* gas-phase reaction SiBr2 → SiBr + Br: PBE0-D3(BJ) d_reactant(Si-Br), leaving ligand 2.246 Å, cumulative Wiberg-Mayer bond order of the leaving ligand to the remaining fragment 1.12, relaxed force constant of the bond that breaks 195 N/m, q_Bader(leaving ligand) in the reactant -0.67 e, bond snapping energy (electronic, unrelaxed fragments) 376 kJ mol⁻¹